Task: estimate the DFT-r2SCAN result for Sn(Ga) in Zr4GaC2P (P-6m2) (1-in-4 replacement).
Answer: electronic DOS in a window of about ±0.4 eV centered on the Fermi energy 0.336 states/eV per atom

Q: What does DFT-PBEsol give for AgCu7 (P4/mmm)?
A: The lowest q = 0 optical phonon frequency ν_opt (minus sign if imaginary) is 65.69 cm⁻¹.

Task: estimate the PET-MAD-S 1.6 (machine-learned potential) result for Zn substituting for Al in purple plague (AuAl2) (Fm-3m) (1 in 16).
Answer: substitutional energy 0.56 eV

Task: estimate the PBE0-1/3 result for Va(Se)[0] (site 1 of 3) in Hg3Se2Te (Pmm2) (24 atoms per supercell).
Answer: calculated maximum gap around the Fermi energy 1.084 eV and calculated gap between the highest occupied and lowest unoccupied levels 1.084 eV

Q: What does DFT-HSE06 give for vanadium at the tantalum position (12-fold site) in Ta3B4 (Immm) (1-in-15 replacement)?
A: The substitutional energy is 0.35 eV.

Q: What does r2SCAN+D3(BJ) give for HfZrS6 (Pm)?
A: The K0 is 45 GPa.

Task: estimate the DFT-r2SCAN result for the TiPt2Cu(1 0 0) surface (I4/mmm) (film thickness 3.9 Å).
Answer: work function φ 5.04 eV

Task: estimate the DFT-HSE06 result for LaIr2GeSi (I4mm).
Answer: calculated band gap Eg 0.00 eV